DFT results

* (110)-oriented Ti2RuNi2Al5 surface (P4/mmm, tetragonal), 4.1-Å-thick slab: r²SCAN N(E) within ~0.2 eV of EF 0.558 states/eV per atom, spin polarization ratio near the Fermi energy -9.45 %, highest spin moment of any atom 0.792 μ_B
* (100)-oriented AgCuAl surface (I4mm, tetragonal), 4.7-Å-thick slab: PBEsol N(E) within ~0.2 eV of EF 0.314 states/eV per atom
* NdRhSi3 (I4mm, tetragonal): PBEsol+U N(E) within ~0.2 eV of EF 0.324 states/eV per atom, spin polarization ratio near the Fermi energy 2.47 %, highest spin moment of any atom 2.872 μ_B
* (100)-oriented SrFeB surface (P4/nmm, tetragonal), 3.7-Å-thick slab: HSE06 N(E) within ~0.2 eV of EF 0.398 states/eV per atom, spin polarization ratio near the Fermi energy 39.09 %
* (110)-oriented La8AuZn2 surface (C2/m, monoclinic), 10.0-Å-thick slab: r²SCAN N(E) within ~0.2 eV of EF 1.252 states/eV per atom
* PtSn2 (P21/c), (010) surface, 9.9 Å film: r²SCAN (remark: doubtful) N(E) within ~0.2 eV of EF 0.458 states/eV per atom
* (010)-oriented W5Ag3 surface (Immm, orthorhombic), 11.3-Å-thick slab: HSE06 N(E) within ~0.2 eV of EF 0.662 states/eV per atom
* (001)-oriented YCu4 surface (I4/mmm, tetragonal), 6.7-Å-thick slab: r²SCAN N(E) within ~0.2 eV of EF 0.413 states/eV per atom
* NbMo4 (Fmmm), (010) surface, 4.5 Å film: HSE06 N(E) within ~0.2 eV of EF 0.697 states/eV per atom
* (001)-oriented SrIrIn2 surface (Cmcm, orthorhombic), 8.0-Å-thick slab: LDA N(E) within ~0.2 eV of EF 0.517 states/eV per atom
* (110)-oriented RhNiCuGa surface (F-43m, cubic), 8.2-Å-thick slab: optB88-vdW (remark: doubtful) N(E) within ~0.2 eV of EF 0.738 states/eV per atom
* (11-20)-oriented ε-Ni3N surface, 9.1-Å-thick slab: GAM N(E) within ~0.2 eV of EF 0.717 states/eV per atom
* MgIrZn (I4mm), (110) surface, 4.4 Å film: r²SCAN N(E) within ~0.2 eV of EF 0.646 states/eV per atom
* Ni6Zn2N (Fm-3m), (111) surface, 4.2 Å film: r2SCAN+rVV10 N(E) within ~0.2 eV of EF 0.886 states/eV per atom
* (10-10)-oriented SrGa5 surface (P6/mmm, hexagonal), 11.8-Å-thick slab: r2SCAN+SOC (remark: doubtful) N(E) within ~0.2 eV of EF 0.481 states/eV per atom
* (0001)-oriented MnFe2Ni2 surface (R-3m, rhombohedral), 8.0-Å-thick slab: HSE06 N(E) within ~0.2 eV of EF 0.226 states/eV per atom, spin polarization ratio near the Fermi energy 13.02 %, highest spin moment of any atom 4.051 μ_B
* Ta4SnC2As (P-6m2), (11-20) surface, 8.1 Å film: r2SCAN+SOC (remark: doubtful) N(E) within ~0.2 eV of EF 0.479 states/eV per atom
* AuZn5 (P21/m), (010) surface, 12.0 Å film: HSE06 (remark: doubtful) N(E) within ~0.2 eV of EF 0.224 states/eV per atom
* (110)-oriented PdAgZnIn surface (F-43m, cubic), 4.5-Å-thick slab: GAM N(E) within ~0.2 eV of EF 0.521 states/eV per atom
* AgGa4Al3 (C2/m), (010) surface, 4.3 Å film: HSE06 (remark: doubtful) N(E) within ~0.2 eV of EF 0.320 states/eV per atom
* Cu2VS4 (P-42m, tetragonal): LDA N(E) within ~0.2 eV of EF 0.720 states/eV per atom, GH 10.60 GPa, isotropic Young's modulus in the Voigt–Reuss–Hill (VRH) scheme 28.82 GPa, elastic stiffness c11 115.8 GPa, elastic stiffness c12 18.60 GPa, elastic stiffness c13 15.82 GPa
* AgBrCl (P21/m), sheet, 1 layer: r2SCAN+D4 N(E) within ~0.2 eV of EF 1.023 states/eV per atom
* Zr2TiSe3Te3 (Cm, monoclinic), two-dimensional crystal, 1L: r2SCAN+D3(BJ) N(E) within ~0.2 eV of EF 0.239 states/eV per atom
* TaNbCrRu, (110)-oriented film, approximately 11 Å thick, with Mn on the outermost Cr sites: r²SCAN (remark: doubtful) N(E) within ~0.2 eV of EF 0.706 states/eV per atom
* Hf5Zn (P4/mmm, tetragonal): LDA N(E) within ~0.2 eV of EF 1.221 states/eV per atom
* (001)-oriented CoGa2 surface (Cmcm, orthorhombic), 12.1-Å-thick slab: LDA N(E) within ~0.2 eV of EF 0.558 states/eV per atom
* (010)-oriented HfTa5Mn6 surface (Cmmm, orthorhombic), 19.4-Å-thick slab: PBEsol N(E) within ~0.2 eV of EF 0.631 states/eV per atom, spin polarization ratio near the Fermi energy -10.23 %, highest spin moment of any atom 1.521 μ_B
* NiSn (P63/mmc), (10-10) surface, 13.6 Å film: PBEsol N(E) within ~0.2 eV of EF 0.557 states/eV per atom
* (0001)-oriented Fe5Co2 surface (R-3m, rhombohedral), 11.3-Å-thick slab: PBEsol N(E) within ~0.2 eV of EF 0.865 states/eV per atom, spin polarization ratio near the Fermi energy -47.64 %, highest spin moment of any atom 2.808 μ_B
* (110)-oriented TiMn2Sb surface (Fm-3m, cubic), 8.5-Å-thick slab: PBEsol (remark: doubtful) N(E) within ~0.2 eV of EF 0.809 states/eV per atom, spin polarization ratio near the Fermi energy -40.91 %, highest spin moment of any atom 2.175 μ_B
* (11-20)-oriented BaGaAl surface (P-6m2, hexagonal), 17.7-Å-thick slab: r²SCAN N(E) within ~0.2 eV of EF 0.628 states/eV per atom
* (001)-oriented ZrPtGa2 surface (Pnma, orthorhombic), 14.8-Å-thick slab: r2SCAN+SOC N(E) within ~0.2 eV of EF 0.424 states/eV per atom